Simulation summary

HSE predicts that Ca3Sn2PbTe6 (space group C2/m, monoclinic) (+0.5% biaxial strain in the (001) plane) has a calculated minimum direct band gap of 0.763 eV, a strain energy of 0.438 meV per atom and a mean biaxial stress (tension positive) of 0.425 GPa.
HSE gives AcAgOTe (space group P4/nmm, tetragonal) a calculated density of 8.376 g/cm3, an average nearest-neighbor distance of 2.692 Å, a unit-cell edge length a of 4.351 Å, a cell length c of 10.02 Å and a mean distance d_avg of the 4 nearest atoms from the Te site of 2.893 Å.
r2SCAN+rVV10 predicts that KBrCl2 (space group R-3m) (+4.5% shear strain between [1-100] and [0001]) has a calculated band gap of 2.63 eV.
r2SCAN-L gives LaScAuSi2 (space group I-4m2, tetragonal) an electronic density of states near the Fermi level (within about 0.2 eV) of 0.522 states/eV per atom.
GGA-PBEsol gives MgCd2SeSTe (space group Cm) a shear modulus (VRH average) of 15.03 GPa, a Hill-averaged Young's modulus of 40.90 GPa, a Poisson's ratio (Hill) of 0.360, a polycrystalline longitudinal sound velocity of 3.794 km/s and a polycrystalline shear wave velocity of 1.772 km/s.
r²SCAN predicts that NiCuAl (space group Cmcm, orthorhombic) (+2.4% biaxial strain in the (010) plane, other dimensions held) has an electronic density of states near the Fermi level (within about 0.2 eV) of 0.295 states/eV per atom, a strain energy of 15.53 meV per atom and a mean biaxial stress (tension positive) of 8.331 GPa.
r²SCAN gives InGaAl4P2As4 (space group Cm, monoclinic) (on the lattice of InGaAl4P2Sb4) a lowest ω_opt(Γ) (< 0 if imaginary) of 76.44 cm^-1.
mBEEF gives CaLa2In (space group P4/mmm, tetragonal) a volume of 34.4 Å³ per atom.
GGA-PBEsol predicts that NbSbP2O10 (space group P4mm) (+1.6% biaxial strain in the (001) plane, other dimensions held) has a strain energy of 7.381 meV per atom and a mean biaxial stress (tension positive) of 6.103 GPa.
HISS predicts that Nb3Co2Cu (space group P-3m1, trigonal) (-1% uniaxial strain along [11-20]) has a calculated band gap of 0.00 eV.
r²SCAN gives Pb5C4Ge (space group I-4m2, tetragonal) (+0.5% biaxial strain in the (001) plane) a volume of 21.3 Å³ per atom.
r²SCAN gives CdZn3Te4 (space group Pmm2, orthorhombic) a Γ-point frequency of the computational cell's topmost phonon branch of 183.5 cm^-1.
PET-OMat-S (machine-learned potential) gives MgTiPt2 (space group P4/mmm, tetragonal) a bulk modulus K of 129 GPa.
GGA-PBEsol predicts that Ni2PdSi2 (space group P4/mbm) has a single-crystal elastic constant C33 of 261.5 GPa, a single-crystal elastic constant C44 of 64.90 GPa, a Poisson's ratio (Hill) of 0.340, a polycrystalline longitudinal sound velocity of 6.231 km/s, a polycrystalline shear wave velocity of 3.068 km/s and a Debye temperature derived from elastic moduli of 450.1 K.
rev-vdW-DF2 predicts that TaP2 (space group P6/mmm, hexagonal) has an electronic density of states near the Fermi level (within about 0.2 eV) of 0.659 states/eV per atom and an average band velocity magnitude at EF of 6.357 10⁵ m/s.
HSE gives ZrSn2Te6 (space group P-31m, trigonal) (remark: doubtful: it includes the strain energy of another functional's geometry) a formation energy per atom of -0.31 eV atom⁻¹.